DFT results

Within r²SCAN+SOC, C8H20N2O9 in C2/c, #15 is found to have a magnitude of the valence-band spin splitting of 0.00 meV, a valence-band linear Rashba/Dresselhaus spin-splitting coefficient of 0.00 eV Å, a SOC-induced conduction-band spin splitting of 0.00 meV and a k-linear conduction-band spin-splitting coefficient of 0.00 eV Å. Within r²SCAN+rVV10 shifted to the HSE06 gap, C24H8O6 in P2_1/c, #14 is found to have an index of refraction along b at a wavelength of 589 nm of 2.26, a refractive index at 28° from [001] at a wavelength of 589 nm of 2.25 and a n (λ = 589 nm, E at 23° to a) of 1.53.